Computed values

At the r2SCAN+rVV10 level, a full inhibitor layer of pyrrole (bound by pyrrole → C4H4N* + H*, opening a bond of the surface) on amorphous Si3N4 film surface with NH2 and NH site densities of 4.3 and 4.3 nm⁻², respectively (surface cell area 1.16 nm², 1.7 molecules nm⁻²) (remark: this method missed its lab check on layers' densities and losses; one more molecule would fit; one patch of a glass that a learned potential made; sensitive to the site; the slab has a lower form; this layer may not form) shows a mean ΔE_r per molecule of -1.58 eV and a ΔE_r of re-attaching the weakest-held molecule of -1.13 eV.
At the HSE06 on r2SCAN geometries level, an O atom (neighbours Ga at 1.87 Å (which has 4 O), Zn at 1.93 Å (4 O), Zn at 2.06 Å (4 O), Zn at 2.20 Å (4 O); 2.64 Å from the defect) at an O vacancy (charge +1; the missing O was bonded to 1 In, 1 Ga and 2 Zn; nearest metals Zn at 1.9 Å, Ga at 2.0 Å, In at 2.5 Å, Zn at 2.9 Å and Ga at 3.7 Å) in amorphous InGaZnO4 (cooled at 3 K/ps) (remark: not checked against measurements; a learned potential made the glass; this form is never the stable one in HSE06) shows an isotropic ¹⁷O hyperfine constant a_iso of -59.9 MHz, a ¹⁷O HFC tensor principal value of least magnitude of -49.2 MHz, an oxygen-17 principal hyperfine parameter A of intermediate magnitude of -49.4 MHz and an oxygen-17 principal hyperfine parameter A of largest magnitude of -80.9 MHz.
At the PBEsol level, Th substituting for Ir at the Σ5 (210)[001] symmetric tilt grain boundary in fcc Ir (one Th atom per 0.17 nm² of boundary, pulled along its normal at 0 K with the lateral lattice held, 30-site bicrystal 3.9 Å across at its narrowest with boundaries 13 Å apart) (remark: not checked against measurements; the clean boundary gave way in part first, so it may depend much on the loading steps) shows a change in ideal tensile strength relative to the clean grain boundary of -29.7 %.
At the optB88-vdW//rev-vdW-DF2 level, NiF2_ad → NiF_ad + F_ad on δ-Ni2Si (100) (Ni-terminated, axes b < a < c) (remark: the same calculation in rev-vdW-DF2 missed its lab check; a pose with a barely broken bond is lower; no saddle, as the path falls straight to the products; the top lies below the separated reactants or products) shows a barrier along the proposed path, relative to the adsorbed reactant of -0.03 eV.
According to r²SCAN, a H interstitial defect next to a Ga dopant on a Si site in alpha-quartz O2Si (charge state 0, C1 symmetry) has a H-O bond distance at the defect site of 0.979 Å, a H···O distance from the defect H atom to the nearest acceptor it points toward of 2.161 Å and a net spin magnetic moment of 0 μB.
According to scalar-relativistic Hartree-Fock, a neutral P atom interacting with a neutral Sc atom in vacuum (lowest-energy state found, zero impact parameter, as a function of c.m. collision energy) (remark: not checked against measurements) has an internuclear separation at closest approach for E = 1000 eV of 0.4448 Å and an internuclear separation at closest approach for E = 3000 eV of 0.2883 Å.
At the r2SCAN+rVV10 level, acetic acid adsorbed on Mo(110), with half a layer of O in threefold hollows (2×1) (coverage 0.89 per nm², intact) (remark: not checked against measurements) shows an adsorption energy (negative if bound) of -1.48 eV.
At the rev-vdW-DF2 on r2SCAN+rVV10 geometries level, one Kr atom in amorphous Al2O3 (at one cell's bottleneck, in a ring of 6 Al and 6 O atoms, centred 1.17 Å from the nearest atom of the undisturbed glass, closest contact Kr to Al 2.39 Å) (remark: not checked against measurements; a learned potential made the glass; bonds of the glass change; a lower path may be missing) shows a percolation barrier for permeation through the glass, measured from the free gas of 7.33 eV and an E_a for diffusion (highest transition state on the easiest route through the glass vs. the most stable site) of 5.98 eV.
According to B3LYP-D4/C-PCM, the fourth transition state in the aqueous cleavage of the Si-Ge bond of SiH(GeH3)2-GeH3 (a cluster model of SiGe) by HF2⁻ (3 further explicit waters, etchant at 1 mol/L, associative path; at this point: 2 H transfers) has a distance between the central Si and the leaving Ge of 6.194 Å and a magnitude of the unstable-mode frequency of 93 cm^-1.
According to transition-state theory on r2SCAN+rVV10, tetrakis(ethylmethylamido)hafnium adsorbed on a full inhibitor layer of aniline (bound by aniline + OH* → C6H6N* + H2O; 4.2 per nm²), less one molecule per cell, on amorphous HfO2 with 6.7 OH per nm² (1.19 nm² cell) (remark: not checked against measurements; crowded by its periodic images; one patch of a glass that a learned potential made; with estimated vibrations) has an Arrhenius E_des for intact molecular desorption at 250 °C of 0.86 eV, a log10 A (s⁻¹), molecular desorption, 250 °C of 20.4, a log10[k_des,mol (s⁻¹)] at 150 °C of 10.1 and a log10[k_des,mol (s⁻¹)] at 250 °C of 12.1.
According to DD-PBE0, O_i in a-In-Ga-Zn-O (In:Ga:Zn = 1:3:2) (at a site where it rests at charge 0 as a peroxide ion, with O bonded to Zn at 2.06 Å, In at 2.16 Å, Zn at 2.17 Å, and O bonded to Zn at 1.94 Å, Zn at 1.99 Å, Fermi level at the conduction band minimum, against ½O2) (remark: a learned potential made the glass; not checked against measurements, and a related check on crystals missed; a single hole may be bound too weakly; one site in one model) has an E_f (q = -1) of -0.30 eV.
According to r2SCAN+rVV10, the reaction Ge-O + H2O → Ge-OH + H-O of one molecule with one Ge-O bond in non-crystalline GeO2 (saddle-point geometry for one typical bond, originally r(Ge–O) = 1.76 Å, θ(Ge–O–Ge) = 126°, CN(attacked Ge) = 4 O, CN(leaving O) = 2 Ge) (remark: a learned potential made the glass; the highest of 2 saddles) has a q_Bader(attacked Ge) of 2.49 e, a leaving O Bader charge of -1.26 e, an atoms-in-molecules (AIM) net charge of the molecule's oxygen of -1.26 e and a net Bader charge on the transferring H of 0.63 e.
According to HSE06, nitrogen vacancy near the Al2O3/Al0.25Ga0.75N(0001) interface (Al0.25Ga0.75N side of interface 1, 1.5 Å in, Ga face (0001) against Al2O3, bonded to 1 Al + 3 Ga) (remark: one site in one model; a metastable level; the defect moves or rebonds away from this site; not converged with the cell's size; this method missed its lab check) has a (+2/+1) charge transition level above the VBM of amorphous Al2O3 of 1.79 eV and a CTL (+2/+1) depth below the a-Al2O3 CBM of 3.65 eV.
At the r2SCAN+rVV10//rev-vdW-DF2 level, the reaction B2* → 2 B* on Si-terminated TaSi2(10-12) (remark: not checked against measurements) shows a reaction energy E_rxn, non-interacting separate adsorbates of -0.31 eV.
At the rev-vdW-DF2//r2SCAN+rVV10 level, the reaction H2O(g) → O(surface) + H2(g) on bare RuAl(110) following oxygen adsorption, 16.0 × 10¹⁴ cm⁻² O added (1.00 nm² supercell) (remark: r2SCAN+rVV10 missed its lab check; a rebuilt layer, which a real surface needn't reach; r2SCAN+rVV10's magnetism here may be an artefact) shows a ΔE_r averaged over coverage from 0 to this value of -1.46 eV.
According to HSE06, an Er dopant on a Hf site in HfO4Zr [#65] (remark: a lower state may be missing; a charge may not be stable; not checked against measurements) has a 0–0 transition energy for electron capture starting from charge state 0 of 4.98 eV, a Franck-Condon shift d_FC for capture of an electron by a center of charge 0 of 1.48 eV, a mean phonon energy ħω for electron capture at q = 0 of 48 meV, a lower limit on the Huang–Rhys factor for electron capture by a center of charge 0 of 30.8, a classical CC-diagram barrier to nonradiative electron trapping by a defect of charge 0 of 2.07 eV and a luminescence band maximum for radiative capture of an electron by the defect with charge 0 of 3.50 eV.
According to PBE0-D3(BJ) on r2SCAN+rVV10 geometries, the reaction Si-O + H2 → Si-H + H-O of one molecule with one Si-O bond in fluorinated silicate glass (SiOF) containing 7 at.% F (Si36F8O68 cell) (attack on Si bonded to 1 F and 3 O, at one 1.62 Å bond chosen for a low-energy TS, the leaving O linking 2 Si at 122°) (remark: not checked against measurements; the glass is a bond-switching model) has an encounter complex energy relative to the infinitely separated molecule and glass of -0.09 eV.
According to optB88-vdW//rev-vdW-DF2, the conversion of H2O* + O* into 2 OH* on the Pt(111) slab (remark: the same calculation in rev-vdW-DF2 missed its lab check; the top lies below the separated reactants or products) has an E_act vs. separately adsorbed reactants of 0.35 eV.
According to rev-vdW-DF2//r2SCAN+rVV10, the reaction N-H* + ZnEt2 → N-ZnEt* + C2H6 (first ligand exchange) on AlN (10-10) surface, NH2:Al = 1:1 and H:N = 1:1 in the top layer, NH2 on Al and H on N (0.93 nm² supercell) (remark: not checked against measurements) has an adsorption energy before reaction (negative if bound) of -0.50 eV, an E(separated products) − E(separated reactants) of -1.25 eV, an energy change from the separated reactants to the separated products, at the energetically preferred site found of -1.34 eV, a product-complex energy relative to the separated reactants (products adsorbed, not yet desorbed) of -1.48 eV and a desorption energy of the gas-phase product of 0.23 eV.
According to rev-vdW-DF2, the dissociative step AlI → Al + I with all species adsorbed on Al/Co-terminated CoAl(110) (remark: this method puts whole depositions too far uphill) has a reaction energy E_rxn, non-interacting separate adsorbates of -0.15 eV.
According to transition-state theory on optB88-vdW//r2SCAN+rVV10, the reaction [C5H4N]* + Ru(EtCp)2 → EtCp* + [C5H4N]Ru(EtCp)* (Ru(EtCp)2 = bis(ethylcyclopentadienyl)ruthenium) at a full inhibitor layer of pyridine (bound by pyridine → C5H4N* + ½ H2; 4.7 per nm²) on bare copper(111) (1.48 nm² periodic slab, gas held at 10 Pa) (remark: not checked against measurements; from a constrained structure, not a true saddle; the final products' energy is unknown; with estimated vibrations) has a log10 of net reaction events per site per second at 150 °C, disregarding competing reactions of -64.2, a log10 of net reaction events per site per second at 250 °C, disregarding competing reactions of -52.0 and a log10 of net reaction events per site per second at 350 °C, disregarding competing reactions of -43.7.
According to PBEsol, the Cu_4 cluster on H-terminated 4H-SiC(0001) (one H per top-layer Si atom) (most stable cluster geometry obtained, surface reaction not included) (remark: the same calculation in r2SCAN+rVV10 missed its lab check; rests on an intact structure that is metastable against reacting with the surface) has an energy gain per atom on clustering of isolated adatoms (positive if clustering is favourable) of 1.19 eV, an E_detach (one atom to an isolated adatom) of 1.83 eV, a formation energy per atom relative to the bulk metal of 1.87 eV, a cluster binding energy per atom with respect to atoms in vacuum (> 0 if bound) of 2.21 eV and a dissociation energy into adsorbed 2-atom and 2-atom clusters of 1.75 eV.
According to scalar-relativistic CCSD(T), a neutral He atom interacting with a neutral Ca atom in vacuum (lowest state found, E(AB) − E(A) − E(B)) (remark: not checked against measurements) has a V(r = 1.2 Å) of 9.133 eV, a V(r = 1.3 Å) of 6.342 eV, a V(r = 1.4 Å) of 4.421 eV, a V(r = 1.5 Å) of 3.117 eV, a V(r = 1.6 Å) of 2.241 eV and a V(r = 1.8 Å) of 1.261 eV.
At the PBE0-D3(BJ)//ωB97X-D3(BJ) level, the gas-phase reaction MoO2Br2 + SiF(OSiH3)3 → MoO2BrF + SiBr(OSiH3)3 (second reactant: a molecular model of a fluoride; surface modeled: silica) (remark: not checked against measurements) shows a ΔH‡(298 K) relative to separated reactants on the singlet surface of 105.3 kJ/mol.
According to HSE06, interstitial H near the interface of SiO2 on the polar faces of 4H-SiC (1.1 Å into the amorphous SiO2 from interface 2, the C face, (000-1), of 4H-SiC against SiO2, bonded to 1 O at charge +1, bonded to 1 O at charge -1, Fermi level at the VBM of 4H-SiC, against H2 molecules) (remark: one site in one model; probably a metastable form; the H stays a proton, with its electrons on the stack's own atoms; its depth differs with its charge; not checked against measurements) has an E_f (q = -1) of 0.73 eV.
At the r2SCAN on HSE06 geometries level, Be at a substitutional site in c-Si (charge -1, spin 1/2, about C3v symmetry, nucleus: Si with 1 Be at 2.20 Å and 3 Si at 2.35 to 2.37 Å, 3.65 Å from the atom with the most spin, mean of 3 alike) (remark: probably depends on the cell's size; the isotropic part lacks core polarization) shows an isotropic ²⁹Si hyperfine parameter A_iso of -7.23 MHz and an axial spin-dipolar term b of the ²⁹Si A-tensor (A∥ = a_iso + 2b) of -2.82 MHz.
According to r²SCAN, a Zn atom (neighbours O at 1.96, 1.99 and 2.01 Å; H at 1.75 Å; nearest metal Zn at 3.23 Å; 1.75 Å from the defect) at an O vacancy holding one H (charge +1; as H on metal; the missing O was bonded to 1 In, 1 Ga and 2 Zn; nearest metals Zn at 1.9 Å, In at 2.0 Å, Ga at 2.9 Å, Zn at 3.5 Å and Zn at 3.6 Å) in amorphous mixed oxide of indium, gallium and zinc in the atomic proportions 5:1:6 (remark: not checked against measurements; a learned potential made the glass; includes a lasting rearrangement of the glass; without the cell's charged background, about 0.2 eV higher per unit of positive charge; with the core hole its sign may differ) has a Zn 1s BE shift (initial state only) vs. mean Zn BE of the defect-free film of 0.43 eV and a Zn 1s binding energy shift in the initial-state approximation, relative to the same atom without the defect of 0.39 eV.
According to rev-vdW-DF2, tetragonal N3Nb4 (remark: not checked against measurements) has a formation energy per atom of -1.14 eV per atom.
At the scalar-relativistic Hartree-Fock level, a neutral Si atom interacting with a neutral Kr atom in vacuum (lowest state found, E(AB) − E(A) − E(B)) (remark: not checked against measurements) shows a V(r = 1.1 Å) of 75.85 eV, a V(r = 1.2 Å) of 52.51 eV, a V(r = 1.3 Å) of 36.11 eV, a V(r = 1.4 Å) of 24.79 eV, a V(r = 1.5 Å) of 17.06 eV and a V(r = 1.6 Å) of 11.80 eV.
At the PBE0-D3(BJ) on r2SCAN+rVV10 geometries level, one triplet O2 molecule in SiO2 glass with six Si atoms per OH group (represented by Si36O75H6) (guest in the most stable position of one cell, its centre 3 Å from the nearest atom of the empty glass, nearest guest–host pair O–O at 2.97 Å) (remark: not checked against measurements; the glass is a bond-switching model; the search can miss sites where the gas takes an electron or reacts) shows a ΔE_sol (free gas → dissolved state, negative if exothermic) of -0.19 eV.
According to rev-vdW-DF2, CH2CHCHCH2 overlayer on Ru(0001) (supercell area of 1.02 nm²) has a work function at a coverage of 1.0 per nm² of 4.50 eV, a mean net charge per adsorbate from Bader analysis, coverage 1.0 per nm² of -0.43 e, a work function at a coverage of 2.0 per nm² of 3.98 eV, a mean net charge per adsorbate from Bader analysis, coverage 2.0 per nm² of -0.51 e, a work function at a coverage of 2.9 per nm² of 3.74 eV and a mean net charge per adsorbate from Bader analysis, coverage 2.9 per nm² of -0.54 e.
According to r2SCAN+rVV10, w-AlN with 6.25% Hf and 2.08% compensating vacancies on the cation sublattice ((0001) thin film under -1% biaxial strain, one quasirandom Al44Hf3N48 supercell) has an ECN(Al) of 4.0, an average bond length of Al of 1.883 Å, an ECN(Hf) of 4.2, an average bond length of Hf of 2.040 Å, an ECN(N) of 3.9 and an average bond length of N of 1.889 Å.